Calculated properties

According to PET-MAD corrected by r2SCAN, by classical dynamics, orthorhombic Ba2BiVO6 (Cmc21) (element: O, temperature: 1200, vacancies: 2) (remark: perhaps an upper limit) has a log10 O self-diffusivity (or upper limit) in MD simulations with a DFT-corrected force field at T = 1200 K and 2% O-site vacancy concentration of -6.30 cm²/s.

At the PET-OMat corrected by r2SCAN, by classical dynamics level, Ba2PbCeO6 (P21/c) (element: O, temperature: 1200, vacancies: 2) shows a log10 O self-diffusivity (or upper limit) in MD simulations with a DFT-corrected force field at T = 1200 K and 2% O-site vacancy concentration of -6.45 cm²/s, a logarithm of the oxygen ion conductivity (or its upper limit) at 1200 K with 2% vacancies on the oxygen sublattice of -1.01 log₁₀ of S/cm and an Ea for O diffusion (2% O-site vacancies, DFT-corrected MLIP-MD) of 0.48 eV.

At the PET-OMat corrected by r2SCAN, by classical dynamics level, trigonal Sr6Cr2Ge3WO18 (P-3m1) (element: O, temperature: 1200, vacancies: 2) shows a log10 O self-diffusivity (or upper limit) in MD simulations with a DFT-corrected force field at T = 1200 K and 2% O-site vacancy concentration of -6.42 cm²/s, a log₁₀ O-ion conductivity (or upper bound) at 1200 K with 2% O vacancies from MD with a DFT-corrected potential of -0.68 S/cm and an Ea for O diffusion (2% O-site vacancies, DFT-corrected MLIP-MD) of 0.54 eV.

At the PET-OMat corrected by r2SCAN+U, by classical dynamics level, orthorhombic Y2CuO4 (Cmce) (remark: perhaps an upper limit) shows a log10 O self-diffusivity (or upper limit) in MD simulations with a DFT-corrected force field at T = 1200 K and 2% O-site vacancy concentration of -7.36 cm²/s.

At the PET-MAD corrected by r2SCAN+U, by classical dynamics level, cubic Y3Bi5O12 (I213) (element: O, temperature: 1200, vacancies: 2) (remark: an upper limit) shows a log10 O self-diffusivity (or upper limit) in MD simulations with a DFT-corrected force field at T = 1200 K and 2% O-site vacancy concentration of -5.61 cm²/s and a logarithm of the oxygen ion conductivity (or its upper limit) at 1200 K with 2% vacancies on the oxygen sublattice of -0.09 log₁₀ of S/cm.